DFT results

## Sn3Se4 (No. 166)
r2SCAN meta-GGA results
K_0: 28 GPa

## CdRe8Ce8Ca7H48 (No. 216)
r2SCAN+U results
K_0: 74 GPa

## Cu3PtCa4 (No. 25)
r2SCAN meta-GGA results
K_0: 46 GPa

## Fe7Ba7F34 (No. 12)
r2SCAN+U results
K_0: 57 GPa